First-principles data

Q: What does HISS give for aluminum substituting for zirconium near the interface of amorphous ZrO2 on amorphous Al2O3 (site in the amorphous ZrO2 film, 2.7 Å off interface 1, CN = 8 (O)) (remark: one site in one model; a metastable level in HSE06; includes a wider rearrangement of the stack; involves a charge at which the stack's own anions bond to each other; the same calculation in HSE06 missed its lab check)?
A: The ε(+1/0) − E_VBM, a-ZrO2 is 2.43 eV.